Calculated properties

L10 PdPt (101) surface (space group P4/mmm, #123), film thickness 13.5 Å by LDA => density of states within about 0.2 eV of the Fermi level 1.960 states/eV per atom
MnFe3 (space group C2/m), (010) surface, 3.6 Å film by LDA (remark: doubtful) => density of states within about 0.2 eV of the Fermi level 2.161 states/eV per atom